First-principles data

With DFT (LDA), we obtain for Mo3VS2Se6 (Pm) a calculated E_gap of 0.00 eV.
Calculations on the (10-10) Ca4RhAg3 surface (R-3m, #166) (7.3 Å thin film) with HSEsol yield a calculated E_gap of 0.00 eV.
With DFT (LDA), we obtain for a (001) thin film of MgCd4O5 (~9 Å thick, outermost Cd replaced by Zn) a calculated E_gap of 0.44 eV.
With hybrid DFT (HSE06), we obtain for the (110) surface of Ir2Ni5Ga (Fmmm) (8.3 Å film) a calculated E_gap of 0.00 eV.
With OFR2, we obtain for Mn3Sn (P63/mmc) a calculated E_gap of 0.00 eV.
With evGW0@r2SCAN, we obtain for K2PdHg2Cl8 (C2/m, #12) a calculated E_gap of 4.81 eV.
With DFT (PBEsol), we obtain for the (110) SrCaGe surface (F-43m, #216) (10.4 Å thin film) a calculated E_gap of 0.21 eV.
With HSEsol, we obtain for the (101) surface of NbV4Mn5 (P4/mmm) (5.6 Å film) a calculated E_gap of 0.00 eV.